Calculations on Y2ScSi6 (space group P6/mmm) with DFT (LDA) (remark: doubtful) yield a density of states within about 0.2 eV of the Fermi energy of 0.591 states/eV per atom.
With DFT (LDA), we obtain for ZrNbAlC (space group P-3m1) a density of states within about 0.2 eV of the Fermi energy of 0.331 states/eV per atom.
With r²SCAN+SOC, we obtain for HfMoC2 (space group R3m) a density of states within about 0.2 eV of the Fermi energy of 0.066 states/eV per atom.
Calculations on ZrTiSi2 (space group Pmn21) with rMS-RPBEl yield a density of states within about 0.2 eV of the Fermi energy of 0.279 states/eV per atom.
With DFT-r2SCAN, we obtain for In3SbSe2 (space group I4/mmm) (+2.4% [110] uniaxial strain, lateral dimensions fixed) a density of states within about 0.2 eV of the Fermi energy of 0.298 states/eV per atom, a total energy per atom referenced to zero strain of 3.967 meV per atom and a uniaxial tensile stress (negative in compression) of 1.921 GPa.
Calculations on V2MoAu (space group P4/mmm) (at the lattice parameters of Ti2MoAu) with AM05 yield a density of states within about 0.2 eV of the Fermi energy of 1.211 states/eV per atom and a mean Fermi velocity ⟨vF⟩ of 2.486 10⁵ m/s.
Calculations on FePd (space group I41/amd) (+0.5% biaxial strain in the (001) plane) with OFR2 yield a density of states within about 0.2 eV of the Fermi energy of 0.927 states/eV per atom, a mean Fermi velocity ⟨vF⟩ of 3.077 10⁵ m/s, a degree of spin polarisation around EF of -71.30 %, a largest atomic spin magnetic moment of 2.992 μ_B, a total energy per atom referenced to zero strain of 0.345 meV per atom and a half-trace of the in-plane stress tensor (compression negative) of 1.109 GPa. In the lab, unstrained FePd (CuAu type, P4/mmm) shows an ordered moment of 2.9 μB (for Fe, ordered state).
Calculations on Sc3Zn2Al (space group P-3m1) with WC yield a density of states within about 0.2 eV of the Fermi energy of 0.807 states/eV per atom.
Calculations on TiMnTe4 (space group P-3m1) (at 1 GPa) with r²SCAN+rVV10 yield a density of states within about 0.2 eV of the Fermi energy of 0.497 states/eV per atom, a degree of spin polarisation around EF of 51.05 % and a largest atomic spin magnetic moment of 3.583 μ_B.
Calculations on MgIr2Ga (space group P4/mmm) ((100) in-plane biaxial strain of -1.5%) with SCAN+rVV10 yield a density of states within about 0.2 eV of the Fermi energy of 0.262 states/eV per atom, a mean Fermi velocity ⟨vF⟩ of 9.229 10⁵ m/s, a total energy per atom referenced to zero strain of 8.899 meV per atom and a half-trace of the in-plane stress tensor (compression negative) of -7.290 GPa.
With HSEsol, we obtain for TiZn2Si (space group P4/mmm) a density of states within about 0.2 eV of the Fermi energy of 0.200 states/eV per atom, a mean Fermi velocity ⟨vF⟩ of 8.756 10⁵ m/s, an isotropic shear modulus μ (Hill approximation) of 88.22 GPa, an E_Hill of 217.1 GPa, a C11 of 255.2 GPa and a C12 of 82.68 GPa.
With DFT-r2SCAN, we obtain for Ta3ZrW2 (space group P4/mmm) (at the lattice parameters of Ta3NbW2) a density of states within about 0.2 eV of the Fermi energy of 0.905 states/eV per atom.
Calculations on Ag2Pd3Zn (space group P4/mmm) with DFT-HSE06 yield a density of states within about 0.2 eV of the Fermi energy of 0.202 states/eV per atom.
Calculations on LaZn2P2 (space group I4/mmm) (at the lattice parameters of LaCu2P2) with DFT-HSE06 yield a density of states within about 0.2 eV of the Fermi energy of 0.262 states/eV per atom.
With DFT (LDA), we obtain for TaPd2Pt (space group P4/mmm) (on the lattice of VPd2Pt) a density of states within about 0.2 eV of the Fermi energy of 1.298 states/eV per atom and a mean Fermi velocity ⟨vF⟩ of 2.553 10⁵ m/s.
Calculations on YIr2B2C (space group I4/mmm) with DFT (LDA) yield a density of states within about 0.2 eV of the Fermi energy of 0.331 states/eV per atom.
Calculations on Pd3Au (space group I4/mmm) (at a pressure of 8 GPa) with DFT (LDA) yield a density of states within about 0.2 eV of the Fermi energy of 1.492 states/eV per atom and a mean Fermi velocity ⟨vF⟩ of 2.622 10⁵ m/s.
With BLYP+SOC, we obtain for Sr2FeO2F2 (space group I4/mmm) a density of states within about 0.2 eV of the Fermi energy of 0.343 states/eV per atom, a largest atomic spin magnetic moment of 2.896 μ_B and a largest absolute orbital contribution to an atom's magnetic moment of 0.047 μ_B.
With DFT (LDA), we obtain for CdPdAu6 (space group I4/mmm) (remark: doubtful) a density of states within about 0.2 eV of the Fermi energy of 0.314 states/eV per atom.
Calculations on CoNiGe2 (space group Pmc21) with DFT-r2SCAN yield a density of states within about 0.2 eV of the Fermi energy of 0.284 states/eV per atom.
With vdW-DF2, we obtain for Ir2NiAgAl4 (space group Cmmm) a density of states within about 0.2 eV of the Fermi energy of 0.320 states/eV per atom.
With MS-PBEl, we obtain for V8Pd (space group I4/mmm) (at a pressure of 4.5 GPa) a density of states within about 0.2 eV of the Fermi energy of 1.002 states/eV per atom.
Calculations on TiPd2Zn (space group P4/mmm) with TM yield a density of states within about 0.2 eV of the Fermi energy of 0.900 states/eV per atom and a mean Fermi velocity ⟨vF⟩ of 2.710 10⁵ m/s.
With vdW-DF2, we obtain for Ba4AgAs (space group P2/m) a density of states within about 0.2 eV of the Fermi energy of 0.737 states/eV per atom.